Simulation summary

Formula & Space group & Case & Method & Result \\
\hline
MoCrB$_8$ & C2/m & - & GGA-PBEsol & density of electronic states g(E) within roughly 0.2 eV on either side of the Fermi level 0.104 states/eV per atom \\
Zr$_2$CSn MAX phase & - & -1.5% biaxial strain parallel to (0001) & r²SCAN & density of electronic states g(E) within roughly 0.2 eV on either side of the Fermi level 0.389 states/eV per atom; strain energy per atom 6.271 meV/atom; average in-plane normal stress (+ tensile, − compressive) -3.612 GPa \\
SiC & Cm & - & r²SCAN & density of electronic states g(E) within roughly 0.2 eV on either side of the Fermi level 0.145 states/eV per atom \\
Co$_2$Fe$_2$N & P4/mmm & external pressure of 10 GPa & WC & density of electronic states g(E) within roughly 0.2 eV on either side of the Fermi level 0.959 states/eV per atom; spin polarization near the Fermi level -22.75 %; largest atomic spin magnetic moment 2.163 μB \\
NiRhCo2 & P3m1 & - & revTPSS & density of electronic states g(E) within roughly 0.2 eV on either side of the Fermi level 0.986 states/eV per atom; mean Fermi velocity ⟨v$_F$⟩ 3.160 10⁵ m/s; spin polarization near the Fermi level -47.32 %; largest atomic spin magnetic moment 1.773 μB \\
CuMgPCl & P4/mmm & - & PBEsol+SOC & density of electronic states g(E) within roughly 0.2 eV on either side of the Fermi level 0.671 states/eV per atom \\
LaGeAs & I$\bar{4}$m2 & - & r2SCAN+SOC & density of electronic states g(E) within roughly 0.2 eV on either side of the Fermi level 0.459 states/eV per atom \\
Ag$_2$H & P$\bar{3}$m1 & - & DFT-LDA & density of electronic states g(E) within roughly 0.2 eV on either side of the Fermi level 0.138 states/eV per atom \\
W$_3$TaN$_4$ & Amm2 & -1% biaxial strain parallel to (001) & r²SCAN & density of electronic states g(E) within roughly 0.2 eV on either side of the Fermi level 0.438 states/eV per atom; strain energy per atom 5.381 meV/atom; average in-plane normal stress (+ tensile, − compressive) -8.331 GPa \\
Nb2C & P-3m1 & +1% biaxial strain in the (0001) plane, other dimensions held & r²SCAN & density of electronic states g(E) within roughly 0.2 eV on either side of the Fermi level 0.340 states/eV per atom; strain energy per atom 4.981 meV/atom; average in-plane normal stress (+ tensile, − compressive) 5.535 GPa \\
CoIrFe$_2$ & Cmmm & - & DFT-LDA & density of electronic states g(E) within roughly 0.2 eV on either side of the Fermi level 1.013 states/eV per atom; spin polarization near the Fermi level -10.90 %; largest atomic spin magnetic moment 2.516 μB \\
GaBiN$_2$ & R$\bar{3}$m & - & GGA-PBEsol & density of electronic states g(E) within roughly 0.2 eV on either side of the Fermi level 0.080 states/eV per atom \\
AlIn$_2$NAs$_2$ & Imm2 & - & RPBE & density of electronic states g(E) within roughly 0.2 eV on either side of the Fermi level 0.082 states/eV per atom \\
Hg$_2$SrTl & Fm$\bar{3}$m & same cell size and shape as NaSrHg$_2$ & PBE+rVV10L & density of electronic states g(E) within roughly 0.2 eV on either side of the Fermi level 0.561 states/eV per atom; mean Fermi velocity ⟨v$_F$⟩ 8.254 10⁵ m/s \\
Ir3Si & Pm-3m & - & GGA-PBE & density of electronic states g(E) within roughly 0.2 eV on either side of the Fermi level 0.978 states/eV per atom; mean Fermi velocity ⟨v$_F$⟩ 2.819 10⁵ m/s; VRH shear modulus G 134.4 GPa; VRH Young's modulus 351.0 GPa; second-order elastic constant C$_{11}$ 428.9 GPa; second-order elastic constant C$_{12}$ 236.6 GPa \\
GaPd$_2$Sb & Pmn2$_1$ & same cell size and shape as Ni$_2$GaSb & DFT-LDA & density of electronic states g(E) within roughly 0.2 eV on either side of the Fermi level 0.217 states/eV per atom \\
MoP & P$\bar{6}$m2 & - & GGA-PBEsol & density of electronic states g(E) within roughly 0.2 eV on either side of the Fermi level 0.384 states/eV per atom; mean Fermi velocity ⟨v$_F$⟩ 6.316 10⁵ m/s \\
WS$_3$ & Pm$\bar{3}$m & - & rVV10 & density of electronic states g(E) within roughly 0.2 eV on either side of the Fermi level 0.671 states/eV per atom; mean Fermi velocity ⟨v$_F$⟩ 5.015 10⁵ m/s \\
BiAuTe$_2$ & P3m1 & - & PBEsol+D3(BJ) & density of electronic states g(E) within roughly 0.2 eV on either side of the Fermi level 0.294 states/eV per atom; mean Fermi velocity ⟨v$_F$⟩ 4.564 10⁵ m/s \\
hcp Nb & P6$_3$/mmc & - & r²SCAN & density of electronic states g(E) within roughly 0.2 eV on either side of the Fermi level 1.331 states/eV per atom \\
Ag & - & - & WC & density of electronic states g(E) within roughly 0.2 eV on either side of the Fermi level 0.276 states/eV per atom; mean Fermi velocity ⟨v$_F$⟩ 13.88 10⁵ m/s \\
ReTaTe$_4$ & P$\bar{6}$m2 & - & LDA+SOC & density of electronic states g(E) within roughly 0.2 eV on either side of the Fermi level 0.756 states/eV per atom \\
NbSi$_4$C$_3$Ge$_2$ & P3m1 & external pressure of 3 GPa & GFN1-xTB (tight binding) & density of electronic states g(E) within roughly 0.2 eV on either side of the Fermi level 0.511 states/eV per atom \\
WTaGe$_2$Si$_2$ & C2 & - & GGA-PBEsol & density of electronic states g(E) within roughly 0.2 eV on either side of the Fermi level 0.419 states/eV per atom \\